Calculations on initially bare TiN(100) after substitution of 11.2 N/nm² by O (cell area 0.71 nm²) with r2SCAN+rVV10 (remark: from a provisional projection; the slab may be too thin) yield a mean O-Ti ICOHP (added O bonded to 5 Ti) of -2.49 eV and a mean O-Ti bond order ICOBI (added O bonded to 5 Ti) of 0.34.